At the DFT-PBEsol level, the band of the Ge-H stretch of GeH bonded to three Ge (2 modes per cell) at the reacting site after the step B2H6(g) → BH3* + BH3(g) (at two bonded surface atoms (bare Ge and bare Ge)) on (110)-oriented germanium with hydrogen surface termination outside the reaction site (cell area 1.4 nm²) (remark: the product may have lower forms) shows a ⟨d⟩ of the stretching bonds of 1.551 Å.
At the rev-vdW-DF2 level, Ni(N,N,N',N'-tetramethylethylenediamine)Cl2* + AlCl2* → Ni(N,N,N',N'-tetramethylethylenediamine)Cl* + AlCl3* on Al-terminated Ni2Al3(10-11) (tmeda: tetramethylethylenediamine) (remark: this method missed its lab check) shows an Ea relative to separately adsorbed reactants of 0.24 eV.
At the DFT-r2SCAN level, F at the Cu/rock-salt TaN coincidence interface (Cu(111) ∥ TaN(111), Ta-terminated) (1 solute per 0.72 nm², 13:9 surface unit cell match, twist angle 13.9°, TaN strain -2.3% and -2.3%) (remark: not checked against measurements; an idealized interface, with no sites tried inside the TaN; the partner has distorted; the conductor would break within itself first) shows a free-surface segregation energy of a solute from a substitutional site in bulk Cu to the Cu fracture surface (negative if bound) of -2.43 eV.
At the LAK on r²SCAN geometries level, an O atom (bonded to 1 In, 1 Ga and 1 Zn; 2.82 Å from the defect) at an O vacancy holding one H (charge -1; as H on metal; the missing O was bonded to 1 In, 1 Ga and 2 Zn; nearest metals Zn at 1.9 Å, Zn at 2.0 Å, Ga at 2.0 Å, In at 2.2 Å and Zn at 2.8 Å) in amorphous 1:3:6 indium-gallium-zinc oxide (remark: such values missed their lab check; a learned potential made the glass; it may ionize in a larger cell; metals trap two of the electrons, and in HSE06 such forms are almost never as stable as charge +1) shows a NQCC C_Q for ¹⁷O of 2.77 MHz.
According to r²SCAN+rVV10 on rescaled r²SCAN geometries, He at a vacancy trap on the Ni sublattice of nickel monoaluminide (space group Pm-3m) (He with 8 Al and 6 Ni neighbors, including vacancy formation, chemical potentials from gaseous He and pure Ni) (remark: not checked against measurements) has a solution energy without ZPE correction of 3.06 eV and a solution energy E_sol with r²SCAN ZPE of 3.15 eV.
At the DD-PBE0 on HSE06 geometries level, an Al–Hf defect pair (Al(Y)–Hf(Y)) in C-type yttrium(III) oxide (charge 0, spin 1/2, on the Y site with 6 O at a mean 2.28 Å and the Y site with 6 O at a mean 2.28 Å, about C1 symmetry, nucleus: O with 4 Y at 2.23 to 2.31 Å, 4.09 Å from the atom with the most spin) shows an isotropic part of the ¹⁷O hyperfine tensor of -22.0 MHz, an A_dip(¹⁷O) (A∥ = A_iso + 2A_dip) of -4.26 MHz and a spin density integrated over the atom's Voronoi cell of 0.077 electrons.
According to HSE06 ΔSCF on r²SCAN+rVV10 geometries, a Cl atom (in BCl2; bonded to B, and to Ga of the surface) of reacted BCl3 (split into BCl2 (on Ga and O) and Cl (on Ga)) on pristine (010) facet of β-phase Ga2O3 (adsorbed at an areal density of 0.73/nm²) (remark: its lab check passed, but had no case like this; the surface is metastable, as it has a lower form; other products may be lower) has a binding energy Eb of the chlorine 2p3/2 level with respect to the vacuum level of the surface without adsorbates (calibrated to one measured line) of 205.80 eV.
According to DD-PBE0 on HSE06 geometries, S on O's site next to Zr on Si's site in alpha-quartz SiO2 (space group P3221) (charge -1, spin 1/2, about C1 symmetry, nucleus: S with 1 Si at 2.02 Å and 1 Zr at 2.47 Å, part of the defect, 2.47 Å from the atom with the most spin) (remark: the isotropic part lacks core polarization) has an isotropic hyperfine parameter a for ³³S of -5.29 MHz and a dipolar part T of the ³³S hyperfine tensor (A∥ = A_iso + 2T) of 4.66 MHz.
At the r²SCAN on HSE06 geometries level, a Hf–Ti defect pair (Hf(Zr)–Ti(Zr)) in monoclinic zirconium oxide (charge -2, spin 1, about C1 symmetry, nucleus: O with 3 Zr at 2.11 to 2.20 Å and 1 Ti at 2.26 Å, 2.26 Å from the atom with the most spin) shows a ¹⁷O nuclear quadrupole coupling e²Qq/h of -0.50 MHz and a spin density integrated over the atom's Voronoi cell of 0.037 electrons.
At the TASK level, interstitial Ga near the interface of amorphous SiO2 on amorphous InGaZnO4 (model 2) (0.9 Å into the amorphous InGaZnO4 from interface 2, bonded to 5 O at charge +3, bonded to 3 O + 1 Si at charge +1) (remark: one site in one model; one charge is only metastable; the glass itself may hold the carrier; includes a wider rearrangement of the stack; not converged with the cell's size; its depth differs with its charge; the same calculation in HSE06 missed its lab check) shows a thermodynamic transition level ε(+2/+1) relative to the valence band maximum of amorphous InGaZnO4 of -0.41 eV.
According to HSE06 ΔSCF on r²SCAN+rVV10 geometries, an O atom (in C4H10AlO; bonded to C and Al; accepting an H bond from O) of the adsorbed product of the step O-H* + AlMe2(OiPr) → O-AlMe(OiPr)* + CH4 on hydroxylated (001) surface of anatase TiO2 with 4.7 terminal OH groups per nm² (adsorbed at an areal density of 0.78/nm²) (remark: not checked against measurements; the real surface's full reconstruction is left out; the product may have lower forms) has a ΔEB(O 1s) relative to gas-phase Al(CH3)2(OiPr) (O bonded to C and Al) of 0.14 eV.
According to DFT-r2SCAN, an Al–C defect pair (Al(Si)–C(N)) in beta-trisilicon tetranitride (most favourable atomic arrangement for each defect charge) (remark: the supercell may bias an open shell's anisotropy; not checked against measurements) has a dE_f/dε_∥ ((001) biaxial strain, tension positive, charge state +1, EF = E_VBM) of -311 meV/%, a lowest slope of formation energy vs. tensile strain among defect orientations, uniaxial stress along [100], charge +1, Fermi level at the valence band maximum of -133 meV/% and a maximum strain derivative of the defect formation energy over orientations, uniaxial tension along [100], charge state +1, Fermi level at the VBM of -51 meV/%.
According to DFT-r2SCAN, a substitutional Pd atom in cubic diamond (carbon) (most favourable atomic arrangement for each defect charge) has a V_rel (q = +1, EF = VBM) of 12.4 Å3, a relaxation volume for q = +1, EF at the CBM of 13.3 Å3, a dE_f/dε_∥ ((001) biaxial strain, tension positive, charge state +1, EF = E_VBM) of -625 meV/%, a lowest slope of formation energy vs. tensile strain among defect orientations, uniaxial stress along [110], charge +1, Fermi level at the valence band maximum of -354 meV/% and a maximum strain derivative of the defect formation energy over orientations, uniaxial tension along [110], charge state +1, Fermi level at the VBM of -262 meV/%.
At the HSE06 ΔSCF on r²SCAN+rVV10 geometries level, an O atom (bonded to C and Hf; one of 2 alike) of intact adsorbed Hf(OiPr)4 on (-111)-oriented monoclinic HfO2 after surface hydroxylation (2.3 × 10¹⁴ terminal and 2.3 × 10¹⁴ bridging OH groups/cm²) (adsorbed at an areal density of 0.57/nm²) (remark: not checked against measurements) shows a core-level O 1s binding-energy shift (relative to O bonded to C and Hf in gaseous Hf(OiPr)4) of -0.77 eV.
At the DFT-HSE06 level, a Se–Zn defect pair (Se(Si)–Zn(Si)) in c-elemental silicon (most favourable atomic arrangement for each defect charge) shows an algebraically smallest eigenvalue of Pij, the elastic dipole tensor, in the +1 charge state with EF at the valence-band edge (positive if the crystal expands) of 0.1 eV, a middle eigenvalue of the elastic dipole tensor, charge state +1, EF at the valence band maximum (positive for lattice expansion) of 6.6 eV and a maximum principal elastic dipole, charge +1, EF − E_VBM = 0 (positive for expansion) of 7.1 eV.
According to CCSD(T) with measured sublimation enthalpies and rev-vdW-DF2's formation energy of the solid, the reaction Ti(N(CH3)2)3Cp(g) + 2 SiHCl3(g) + 8 H2(g) → TiSi2(s) + 3 HCN(g) + 8 CH4(g) + 6 HCl(g) has a reaction enthalpy at 298 K of 2.01 eV.
According to DD-PBE0 on HSE06 geometries, a substitutional Pt impurity at the Si site in 4H-carborundum (4H polytype, charge +1, spin 1/2, on the hexagonal site of Si, about Cs symmetry, nucleus: Si with 4 C at 1.86 to 1.88 Å, 3.15 Å from the atom with the most spin) (remark: the isotropic part lacks core polarization) has a Si-29 contact hyperfine constant of 10.8 MHz and a ²⁹Si anisotropic hyperfine parameter b (with A∥ = a + 2b) of -0.88 MHz.
According to RPBE on r²SCAN geometries, an extra Pt atom in amorphous Ti35Al15N50 (relaxed from the largest voids, mean over sites) (remark: not checked against measurements; a learned potential made the glass; the glass settled further at some sites) has an insertion energy relative to bulk Pt of 0.18 eV.
According to DFT-r2SCAN, an O atom (neighbours In at 2.02 Å (which has 5 O), In at 2.07 Å (5 O), In at 2.31 Å (5 O); 2.58 Å from the defect) at interstitial H (charge -1; as H on metal; nearest metals Zn at 1.6 Å, In at 2.3 Å, In at 2.6 Å, Zn at 3.7 Å and Ga at 3.7 Å) in amorphous 3:1:1 indium-gallium-zinc oxide (remark: such values missed their lab check; a learned potential made the glass; usually not the lowest form at this charge; includes a lasting rearrangement of the glass) has a NQCC C_Q for ¹⁷O of 4.79 MHz and a quadrupolar asymmetry parameter ηQ of 0.60.
According to r²SCAN+rVV10//rev-vdW-DF2, the reaction MoOBr2* → MoOBr* + Br* on Si-terminated Mo3Si(110) precovered with 11.8 O per nm² (1.35 nm² cell) (remark: the same calculation in rev-vdW-DF2 missed its lab check on clean surfaces' barriers; the layer has a lower arrangement that the search missed; the saddle has no imaginary mode on a rigid slab; the surface itself rearranges; the layer rearranges into a higher form than its reference, and a lower one may exist) has a ΔETS relative to the clean surface (gas-phase reference for both) of 1.32 eV.
According to CCSD(T)//ωB97X-D3(BJ), the gas-phase dissociative ionization e⁻ + FeCl2(CO)2 → FeCl(CO)2 + Cl⁺ + 2 e⁻ (remark: not checked against measurements; a ground state's spin is unsure) has a 0 K thermochemical threshold energy of 16.40 eV.
At the DFT-r2SCAN level, diffusion of the pair of substitutional As and a vacancy on Si sites along the (103)[010] symmetric tilt grain boundary in C11b MoSi2 (remark: not checked against measurements) shows an energy change on moving the defect from bulk MoSi2 to the boundary (negative if energetically favourable) of -1.42 eV.
At the DD-PBE0 on HSE06 geometries level, a F–Hf defect pair (F(O)–Hf(Ge)) in quartz-type germanium oxide (charge 0, spin 1/2, about C1 symmetry, nucleus: Ge with 3 O at 1.75 to 1.77 Å, with the most spin) (remark: this charge is never the stable one; the isotropic part lacks core polarization) shows an a_iso(⁷³Ge) of -548 MHz and an anisotropic ⁷³Ge hyperfine coupling constant b (A∥ = a + 2b) of -20.0 MHz.
According to DFT-r2SCAN, H at an interstitial site in amorphous In-Ti oxide (In:Ti = 5:1 at. ratio) (+1 charge state, Ti–OH–In hydroxyl, d(Ti–O) = 1.98 Å, d(In–O) = 2.07 Å, d(H···O) = 1.99 Å to the next O) (remark: a learned potential made the glass; this method's wavenumbers just missed their lab check) has an O-H stretching vibration wavenumber without anharmonic correction of 3472 cm^-1, an O–H bond distance of 0.979 Å and a Bader atomic charge of H of 0.63 e.
According to r²SCAN with a full core hole, an O atom (neighbours Ga at 1.85 Å (which has 4 O), Zn at 1.95 Å (4 O), In at 2.16 Å (5 O)) in amorphous 3:2:1 indium-gallium-zinc oxide (quenched, defect-free, sample ID 1, 1 eV broadening applied, energy calibrant: measured ZnO peak) (remark: such values missed their lab check; a learned potential made the glass) has an onset energy of the oxygen K-edge NEXAFS spectrum at the 0.25 Mb level of 531.50 eV, an O K-edge absorption centroid position in the 528–548 eV window of 538.53 eV, an energy position of peak 1 of 4 in the O K-edge X-ray absorption near-edge structure of 534.3 eV, an energy position of oxygen K-edge XANES peak 2 of 4 of 538.1 eV, an O K-edge XANES peak position (peak 3 of 4) of 540.0 eV and an O K-edge NEXAFS peak position (4th of 4) of 545.3 eV.
According to ωB97M-V//r²SCAN+rVV10, the reaction Mn* + 2 Cl* + PEt3(g) → Mn vacancy + MnCl2(PEt3)(g) at a top Mn atom (originally bonded to 5 Cl) on MnCl2(10-14) (1.58 nm² cell) (remark: not checked against measurements) has an overall reaction energy per atom removed of 1.84 eV.
At the TASK on r²SCAN geometries level, SiGe (F-43m) with a substitutional oxygen concentration of 1.5×10²¹ cm⁻³ (6.25% of the germanium sublattice) (ordered alloy, periodic array of neutral dopants, at the undoped r2SCAN lattice, site symmetry mm2, no spin-orbit coupling) (remark: not checked against measurements; the host is distorted throughout the cell; its carriers are neither clearly free nor bound; the valence band edge is ill-defined) shows a change in energy with doping of the lowest level arising from valence band edge splitting of -0.430 eV, a spectral weight of the lowest sublevel of the split valence band edge of 38 %, an energy of the second-lowest VBM-derived level in the doped crystal relative to the undoped VBM of 0.140 eV, a spectral weight of the second-lowest sublevel of the split valence band edge of 28 %, a ΔE on doping of the third-lowest level into which the VB edge splits of 1.138 eV and a SW of the third-lowest valence-band-edge sublevel of 16 %.
At the PBEsol (partly with r²SCAN force constants) + T-matrix level, a substitutional Mn impurity at the Zn site in IGZO (space group R3m) (ordered approximant, q = +3 defect with 2 unpaired e⁻) (remark: not checked against measurements; the defect's scattering is probably a little low; a charged defect's resonance can depend on the cell's size; leaves out scattering by the defect's spin or reorientation; the real, disordered material conducts heat much less well) shows a lowest resonant phonon-scattering frequency, sharp or broad, from the scattering phase shifts of 2.1 THz.
At the ωB97M(2) with measured sublimation enthalpies level, the reaction 1/2 [RhCl(CO)2]2(g) + 1/2 H2O2(g) → Rh(s) + 2 CO(g) + 1/2 O2(g) + HCl(g) (remark: the same calculation in ωB97M-V missed its lab check) shows a reaction enthalpy at 298 K of 1.81 eV.
According to DFT-r2SCAN, a Ga atom (bonded to 4 O; 3.65 Å from the defect) at an O vacancy holding one H (charge +1; as H on metal; the missing O was bonded to 1 Ga and 3 Zn; nearest metals Ga at 1.8 Å, Zn at 2.3 Å, Zn at 2.4 Å, Zn at 2.5 Å and Zn at 3.6 Å) in amorphous gallium-zinc oxide (1:2 Ga:Zn) (remark: not checked against measurements; a learned potential made the glass; without the cell's charged background, about 0.2 eV higher per unit of positive charge; with the core hole its sign may differ) has a Ga 1s binding energy shift without final-state effects, relative to the Ga average in the defect-free film of -0.15 eV and a Ga 1s binding energy shift without final-state effects, relative to the same atom in the absence of the defect of -0.14 eV.
At the ωB97M-V/SMD//B3LYP-D4 level, the first transition state in the aqueous cleavage of the Si-C bond of SiF3-CH2Si(OH)3 (a cluster model of SiC or SiCO) by F⁻ (3 further explicit waters, etchant at 1 mol/L, associative path; at this point: Si-O forms and H transfer) shows a Si-C Wiberg bond order (bond to the leaving group) of 0.83, an IAO atomic charge at the Si centre of 2.01 e and an intrinsic atomic orbital (IAO) charge of the departing carbon of -1.22 e.
At the r²SCAN ΔSCF level, a Ga atom (neighbours O at 1.89, 1.90, 1.97 and 1.99 Å; H at 1.70 Å; nearest metal Zn at 2.76 Å; 1.7 Å from the defect) at an O vacancy with one H 2.4 Å away (charge -1; as H on metal; the missing O was bonded to 3 Ga; the metals nearest to the vacant site are Ga at 1.5 Å, Ga at 1.7 Å, Ga at 2.1 Å, Ga at 3.1 Å and Zn at 3.4 Å) in amorphous gallium-zinc oxide (5:1 Ga:Zn) (remark: not checked against measurements; a learned potential made the glass; metals trap two of the electrons; without the cell's charged background, about 0.2 eV higher per unit of positive charge) shows a ΔBE(Ga 2p) relative to the Ga mean in the defect-free film of -0.26 eV.